DFT results

Crystal; System; Method; Remark; Mean in-plane stress at the peak normal stress, tension positive [GPa]; in-plane shear stress on the boundary at peak normal stress [GPa]
Σ99 (771)[1-10] symmetric tilt grain boundary in fcc Cu; uniaxial tensile strain along the GB normal, no Poisson contraction, 0 K, 66-site bicrystal, narrowest width 2.5 Å, GB separation 12 Å, cutoff energy 450 eV; r2SCAN; "a lower structure of the boundary exists; a rearranged structure's, as it gave way in part first, so it may depend much on the loading steps"; 16.6; 0.0